First-principles data

SnGe (space group P63/mmc); DFT-PBEsol (remark: doubtful); DOS within ~0.2 eV of EF 0.497 states/eV per atom
PdCo3 (space group Cmmm); LAK; calculated band-gap energy 0.0 eV
K5AgTe3 (space group P-62m), P = 1 GPa; WC; calculated band-gap energy 1.1 eV
B5P2As2Sb (space group I-4m2); DFT-PBEsol; crystallographic density Dx 4.749 g/cc; ⟨dNN⟩ 2.042 Å; a-axis lattice constant 3.367 Å; lattice constant c 23.91 Å; mean distance d_avg of the 4 nearest atoms from the B site 2.067 Å
CoNi2Cu2 (space group R3m); EAM (force field); incompressibility 147 GPa
Ta3W2C5 (space group I4/mmm), P = 2 GPa; DFT-PBE; relative volume change -0.583 %
W4Se7Te (space group Pm), -0.8% biaxial strain in the (001) plane; PBE+D3(BJ); E(ε) − E(0) 1.902 meV per atom; direction-averaged in-plane stress σip (positive for tension) -1.820 GPa
CuIrAl (space group Pmmm); DFT-PBE; DOS within ~0.2 eV of EF 0.360 states/eV per atom; avg. Fermi velocity vF 7.968 10⁵ m/s; modulus of rigidity (Hill average) 58.09 GPa; isotropic Young's modulus in the Voigt–Reuss–Hill (VRH) scheme 153.7 GPa; Poisson's ratio (Voigt–Reuss–Hill average) 0.323; isotropic aggregate VP 4.856 km/s
ordered AlTe0.375Se0.25S0.375 (space group P4mm); SevenNet-0 (machine-learned potential) (remark: doubtful: it relaxed to a cell whose proportions differ from the given one's by over 8%); min. optical phonon freq. at Γ (imag. as negative) -32.64 cm-1
B2 MgTl (space group Pm-3m), (001) in-plane biaxial strain of -0.75%; PET-MAD-S 1.6 (machine-learned potential) (remark: without LO-TO splitting); highest optical phonon frequency at Γ 150 cm-1
Sc3Si2Cl (space group P-3m1); DFT-PBEsol; calculated band-gap energy 0.0 eV
SiO2 (space group I4/mmm); DFT-PBE; calculated band-gap energy 5.3 eV [measured: SiO2 (phase not stated): band gap 9.0 eV (indirect)]
MgGeSSe (space group R3m); PET-OMat-S (machine-learned potential); cell volume per atom 21 Å^3/atom
ordered ZnSn0.5Si0.5O3 (space group R3); DFT-PBEsol; cell volume per atom 10 Å^3/atom
C40 CrSi2 (space group P6222), +3% uniaxial strain along [0001], other dimensions held; DFT-PBEsol; min. optical phonon freq. at Γ (imag. as negative) 201.3 cm-1
SmFe2Zn (space group Pnma); DFT-PBE; E_form 0.1 eV/atom
Ba2NF (space group P-3m1); DFT-PBE; static dielectric constant κ 24
ordered Ba0.5Sr0.5HfO3 (space group P4/mmm), (001) in-plane biaxial strain of +2%; revTPSS (remark: doubtful); directional harmonic mean hole mass ⟨1/mh*⟩⁻¹ 1.253 m_0
GaS (space group Fm-3m), lattice fixed to that of GaSe; optB88-vdW; calculated band-gap energy 0.0 eV [measured: unstrained GaS (hexagonal, P63/mmc): band gap 2.59 eV (indirect)]
CaZnNI (space group R3m); SevenNet-0 (machine-learned potential); cell volume per atom 21 Å^3/atom
Sn2Al (space group I4/mmm); PBE+D3; DOS within ~0.2 eV of EF 0.573 states/eV per atom
AlB2As3 (space group P-6m2); DFT (r2SCAN) (remark: doubtful: it includes the strain energy of another functional's geometry); E_form 0.2 eV/atom
SnCuPF (space group P4/mmm); DFT-PBEsol (remark: without LO-TO splitting); highest optical phonon frequency at Γ 378 cm-1
TiSi (space group Fm-3m); DFT (LDA); DOS within ~0.2 eV of EF 0.298 states/eV per atom; avg. Fermi velocity vF 3.591 10⁵ m/s; relative total energy (Pnma phase taken as zero) 358.6 meV per atom
Li2PdO2 (space group Immm), lattice fixed to that of Li2CuO2; DFT-PBEsol; min. optical phonon freq. at Γ (imag. as negative) 233.9 cm-1
GeS, isolated sheet, lattice fixed to that of GeSe; hybrid DFT (HSE06); conduction band minimum below the vacuum level 3.3 eV
wurtzite AlSb, (0001) in-plane biaxial strain of +1.2%; DFT-PBE; relative change in the (0001) interplanar spacing -0.514 %
SnWS3Se (space group P3m1); hybrid DFT (HSE06) (remark: doubtful: the step to a band edge, which was taken from another method's bands, may not hold here); calculated Eg^dir 1.743 eV
TaVO5 (space group Pm), lattice fixed to that of TaNbO5; DFT (r2SCAN); calculated band-gap energy 0.7 eV
ordered Sn0.125Si0.375Ge0.5 (space group Cc); DFT-PBE; E_form 0.1 eV/atom
Zn7S6Se (space group R3m); DFT-PBE; directional harmonic mean hole mass ⟨1/mh*⟩⁻¹ 0.424 m_0
1T-HfS2 (space group P-3m1), shear strain of +1.12% between the [1-100] and [11-20] directions; PET-OMAD-S+D3(BJ) (machine-learned potential); E(ε) − E(0) 0.442 meV per atom; shearing stress (τ) 0.636 GPa